Simulation summary

1. quartz (SiO2) (space group #154), sodium interstitial, total spin moment of 0 μB in the +1 charge state and 1 μB in the 0 charge state: HSE06 (remark: one charge is never the lowest (negative U); one vibration describes it poorly; such values missed their lab check) mean number of phonons emitted (Huang–Rhys factor) on relaxing in charge state +1 from the charge 0 geometry 120, effective phonon energy ħΩ in charge state +1, along the +1/0 configuration coordinate 25 meV, effective phonon energy ħΩ in charge state 0, along the +1/0 configuration coordinate 28 meV, 0 K emission peak width (FWHM) for capture of a VBM hole by the 0 charge state 0.72 eV
2. baddeleyite-type HfO2, cadmium-on-hafnium substitution, total spin moment of 0 μB in the 0 charge state and 1 μB in the -1 charge state: DD-r2SCAN (remark: a lower electronic state was found; one charge is never the lowest (negative U); one vibration describes it poorly; from an extrapolated curve; such values missed their lab check) mean number of phonons emitted (Huang–Rhys factor) on relaxing in charge state -1 from the charge 0 geometry 150
3. β-Si3N4, complex of the hydrogen interstitial and a boron-on-silicon substitution, spin-polarized, total moment 0 μB at charge state 0 and 1 μB at charge state -1, not the lowest-energy structure but a metastable one at charge state -1: DD-r2SCAN (remark: it has rearranged away from the named sites; one charge is never the lowest (negative U); one vibration describes it poorly; such values missed their lab check) mean number of phonons emitted (Huang–Rhys factor) on relaxing in charge state 0 from the charge -1 geometry 16, effective phonon energy ħΩ in charge state 0, along the 0/-1 configuration coordinate 100 meV, mean number of phonons emitted (Huang–Rhys factor) on relaxing in charge state -1 from the charge 0 geometry 11, effective phonon energy ħΩ in charge state -1, along the 0/-1 configuration coordinate 106 meV, 0 K emission peak width (FWHM) for capture of a VBM hole by the -1 charge state 0.69 eV